Task: estimate the GAM result for orthorhombic KBa2AsO5 (No. 71).
Answer: orientationally averaged electronic relative permittivity εr,∞ 3.928 and directionally averaged long-wavelength refractive index 1.982